[DFT-r2SCAN] amorphous form of InGaZnO4, O atom (bonded to 2 In and 1 Ga; 2.69 Å from the defect) at interstitial H (charge -1; as a hydroxyl; nearest metals Ga at 2.3 Å, In at 2.8 Å, In at 2.9 Å, In at 3.2 Å and In at 3.3 Å) (remark: not checked against measurements; a learned potential made the glass; it may ionize in a larger cell; metals trap two of the electrons, and in HSE06 such forms are almost never as stable as charge +1; without the cell's charged background, about 0.2 eV higher per unit of positive charge; with the core hole its sign may differ): initial-state O 1s core-level binding energy shift relative to the O average in the defect-free film = -0.42 eV, O 1s BE shift (initial state only, same atom, defective minus pristine) = -0.16 eV